Within r2SCAN, an O atom (bonded to 2 In and 1 Ga; 2.95 Å from the defect) at interstitial H (charge +1; as a hydroxyl; nearest metals In at 2.5 Å, In at 2.5 Å, Zn at 2.6 Å, In at 2.7 Å and In at 2.7 Å) in amorphous InGaZnO4 with a low mass density of 4.75 g cm⁻³ (remark: such values missed their lab check; a learned potential made the glass) is found to have a nuclear quadrupole coupling constant C_Q of ¹⁷O of 4.63 MHz and an electric field gradient asymmetry parameter of 0.27.